Within DFT (LDA), NbMoAl6 [P-6m2] is found to have an average volume per atom of 15.0 Å3/atom.